| Compound | Symmetry | Functional | Result |
|---|---|---|---|
| VK$_{2}$Se$_{3}$ | P$\bar{1}$ | r2SCAN+rVV10 | effective mass of holes at 2° to the a-axis 3.9 m_e; effective mass of holes at 7° to the ac-plane normal 18 m_e; hole effective mass at 17 degrees from the direction perpendicular to the ab plane 29 m_e |
| Cr$_{2}$EuCsO$_{8}$ | P$\bar{3}$m1 | r2SCAN meta-GGA | effective mass of holes in the a–b plane 9.5 m_e |
| Mn$_{5}$OF$_{11}$ | P1 | r2SCAN+U | effective mass of holes at 32° to the ac-plane normal 1.1 m_e; hole effective mass at 14° from [1$\bar{1}$$\bar{1}$] 3.5 m_e; hole effective mass at 3° from [110] 8.9 m_e |
| Ag(NO$_{3}$)$_{2}$ (argentic nitrate) | C2/c | r2SCAN+rVV10 | hole effective mass at 5° from [10$\bar{1}$] 1.0 m_e; b-axis hole effective mass 2.2 m_e; hole effective mass at 3° from [101] 2.7 m_e |
| WVO$_{4}$ | I4$_{1}$md | r2SCAN+U | effective mass of holes in the a–b plane 1.7 m_e; m$_{h}$* (∥ c) 4.8 m_e |
| C$_{14}$H$_{9}$ClN$_{2}$O$_{2}$S | P$\bar{1}$ | r2SCAN+rVV10 | hole effective mass at 12° from [10$\bar{1}$] 8.5 m_e; hole effective mass at 10° from the b axis 40 m_e |
| LaBi3V4O16 | C222 | r2SCAN meta-GGA | hole effective mass along the a axis 0.75 m_e; b-axis hole effective mass 4.2 m_e; m$_{h}$* (∥ c) 29 m_e |
| KMgCl3·6H2O | C2/c | r2SCAN meta-GGA | m$_{h}$* (17° from a*) 20 m_e; valence-band hole effective mass at an angle of 17° to c 44 m_e |
| YOAt | P4/nmm | r2SCAN+rVV10 | effective mass of holes in the a–b plane 0.38 m_e; m$_{h}$* (∥ c) 4.3 m_e |
| K2AgCaCl5 | Cmc21 | r2SCAN+rVV10 | hole effective mass along the a axis 2.1 m_e; m$_{h}$* (∥ c) 2.4 m_e |
| RuGdO$_{4}$ | P$\bar{1}$ | r2SCAN meta-GGA | effective mass of holes at 36° to the ac-plane normal 1.9 m_e; valence-band hole effective mass at an angle of 26° to c 2.8 m_e; m$_{h}$* (41° from a*) 4.7 m_e |
| C$_{3}$H$_{9}$Cl$_{4}$SSb | C2/c | r2SCAN+rVV10 | b-axis hole effective mass 1.1 m_e; hole effective mass along the a axis 1.2 m_e; m$_{h}$* (∥ c) 38 m_e |
| Ag$_{2}$GeS$_{3}$ | P2$_{1}$/c | r2SCAN meta-GGA | hole effective mass at 12 degrees from the direction perpendicular to the ab plane 1.6 m_e; effective mass of holes at 12° to the a-axis 2.3 m_e; b-axis hole effective mass 2.6 m_e |
| SrTa2O6 | C2/m | r2SCAN meta-GGA | hole effective mass at 17 degrees from the direction perpendicular to the ab plane 1.2 m_e; effective mass of holes at 17° to the a-axis 1.7 m_e; b-axis hole effective mass 13 m_e |
| Ti$_{2}$ZnPbO$_{6}$ | C2/c | r2SCAN meta-GGA | hole effective mass at 10 degrees from the direction perpendicular to the ab plane 4.9 m_e; b-axis hole effective mass 7.3 m_e; effective mass of holes at 10° to the a-axis 9.5 m_e |
| AlPSe$_{4}$ | C2/c | r2SCAN+rVV10 | b-axis hole effective mass 1.8 m_e; m$_{h}$* (19° from a*) 2.1 m_e; valence-band hole effective mass at an angle of 19° to c 3.0 m_e |
| K4HgSb2 | R-3m | r2SCAN+rVV10 | effective mass of holes in the a–b plane 2.5 m_e; m$_{h}$* (∥ c) 6.2 m_e |
| Rb4PtP2 | R-3m | r2SCAN+rVV10 | effective mass of holes in the a–b plane 3.7 m_e; m$_{h}$* (∥ c) 10 m_e |
| Rb3KAg2As2 | Pm | r2SCAN+rVV10 | hole effective mass at 4° from [101] 2.5 m_e; b-axis hole effective mass 4.0 m_e; hole effective mass at 3° from [10$\bar{1}$] 10 m_e |
| CrSrTlCl$_{6}$ | P$\bar{3}$1c | r2SCAN+U+rVV10 | effective mass of holes in the a–b plane 0.77 m_e; m$_{h}$* (∥ c) 0.85 m_e |
| Ag$_{2}$BaSiSe$_{2}$S$_{2}$ | C2 | r2SCAN+rVV10 | b-axis hole effective mass 0.34 m_e; hole effective mass at 15 degrees from the direction perpendicular to the ab plane 0.37 m_e; effective mass of holes at 15° to the a-axis 0.70 m_e |
| GeSb$_{2}$Se$_{4}$ | R3m | r2SCAN+rVV10 | effective mass of holes in the a–b plane 0.23 m_e; m$_{h}$* (∥ c) 0.43 m_e |
| C$_{13}$H$_{14}$N$_{2}$O$_{6}$ | P1 | r2SCAN+rVV10 | effective mass of holes at 12° to the a-axis 1.5 m_e; hole effective mass at 13 degrees from the direction perpendicular to the ab plane 7.0 m_e; hole effective mass at 15° from the b axis 30 m_e |
| NpScMg$_{2}$N$_{4}$ | P2/m | r2SCAN meta-GGA | b-axis hole effective mass 3.8 m_e; valence-band hole effective mass at an angle of 2° to c 4.8 m_e |
| Ag$_{2}$SrSiSe$_{4}$ | I222 | r2SCAN+rVV10 | hole effective mass along the a axis 0.26 m_e; b-axis hole effective mass 0.32 m_e; m$_{h}$* (∥ c) 0.66 m_e |
| PuAc$_{6}$O$_{12}$ | R$\bar{3}$ | r2SCAN meta-GGA | effective mass of holes in the a–b plane 23 m_e; m$_{h}$* (∥ c) 20 m_e |
| C8H5FeNO2S | P-1 | r2SCAN+rVV10 | effective mass of holes at 19° to the ac-plane normal 11 m_e; hole effective mass at 19° from [1$\bar{1}$0] 41 m_e |
| IrRbCs$_{2}$O$_{4}$ | I$\bar{4}$m2 | r2SCAN meta-GGA | effective mass of holes in the a–b plane 25 m_e; m$_{h}$* (∥ c) 17 m_e |
| MnCoRb$_{2}$Br$_{6}$ | P$\bar{1}$ | r2SCAN+U+rVV10 | hole effective mass at 11° from [10$\bar{1}$] 1.2 m_e; effective mass of holes at 19° to the ac-plane normal 2.0 m_e; hole effective mass at 15° from [1$\bar{1}$1] 2.9 m_e |
| MnAg$_{2}$Na$_{2}$Cl$_{6}$ | C2/m | r2SCAN+U+rVV10 | hole effective mass at 10 degrees from the direction perpendicular to the ab plane 1.5 m_e; b-axis hole effective mass 1.5 m_e; effective mass of holes at 10° to the a-axis 13 m_e |
| RbLiU2S5 | I4/mcm | r2SCAN meta-GGA | effective mass of holes in the a–b plane 5.5 m_e; m$_{h}$* (∥ c) 16 m_e |
| CuMgK$_{2}$H$_{5}$ | Cmc2$_{1}$ | r2SCAN meta-GGA | hole effective mass along the a axis 0.73 m_e; m$_{h}$* (∥ c) 2.4 m_e; b-axis hole effective mass 4.7 m_e |